Computed values

At the DFT-r2SCAN level, CaPt2As in I-42d shows a density of states within about 0.2 eV of the Fermi energy of 0.361 states/eV per atom. At the DFT-PBEsol level, Ag3 I6 Rb1 in Cmmm (at p = 1.5 GPa) shows a density of states within about 0.2 eV of the Fermi energy of 0.432 states/eV per atom. According to rMS-RPBEl, Hf2 O1 in P4_2/mnm has a density of states within about 0.2 eV of the Fermi energy of 0.414 states/eV per atom. According to DFT-r2SCAN, Co2 Pt3 in Cmmm has a density of states within about 0.2 eV of the Fermi energy of 0.616 states/eV per atom, a spin polarization near E_F of -53.21 %, a Voigt–Reuss–Hill shear modulus of 91.18 GPa, an isotropic Young's modulus in the Voigt–Reuss–Hill (VRH) scheme of 242.7 GPa, a maximum spin magnetic moment on a single atom of 2.219 μ_B and a Poisson's ratio (Voigt–Reuss–Hill average) of 0.331. According to DFT-r2SCAN, Al3S2 in R-3m has a density of states within about 0.2 eV of the Fermi energy of 0.373 states/eV per atom, a C11 of 108.6 GPa, a C12 of 35.82 GPa, a C13 of 58.87 GPa, a C33 of 153.5 GPa and a C44 of -3.89 GPa. At the DFT (LDA) level, Co4 Mg1 Sc2 Zn1 in Amm2 shows a density of states within about 0.2 eV of the Fermi energy of 0.813 states/eV per atom. According to DFT-HSE06, beta-molybdenum digermanide (uniaxial strain ∥ [100]: +3%) has a density of states within about 0.2 eV of the Fermi energy of 0.059 states/eV per atom. According to DFT-r2SCAN, As1 Bi2 Cu6 N1 in Fm-3m has a density of states within about 0.2 eV of the Fermi energy of 0.803 states/eV per atom.